Simulation summary

formula	symmetry	system	functional	remark	result
ordered Hg0.5Cd0.5(11-20)	R-3m	3.5 Å film	PBEsol	-	WF 3.90 eV
Ni2CuSn(1 0 0)	Ama2	6.4 Å film	PBEsol	-	density of states within about 0.2 eV of the Fermi energy 0.642 states/eV per atom
BaCdPF	P4/nmm	-	BLYP	doubtful: it includes the strain energy of another functional's geometry	heat of formation -1.95 eV per atom
MgAg2La	Fm-3m	-	PET-MAD-S 1.6 (machine-learned potential)	-	average volume per atom 23.6 Å3/atom
CoCu	C2/m	-	PET-OMat-S (machine-learned potential)	without LO-TO splitting	maximum zone-center phonon frequency (no LO-TO splitting) 279 cm^-1
Ag6SiSb	Pmm2	-	rSCAN	-	density of states within about 0.4 eV of the Fermi energy 0.236 states/eV per atom
ordered Al0.2Ga0.8P0.8Sb0.2	Cm	-	PBE	-	theoretical energy band gap 0.61 eV
Ga2SeS	R3m	-	PBE+D3(BJ)	-	theoretical energy band gap 1.11 eV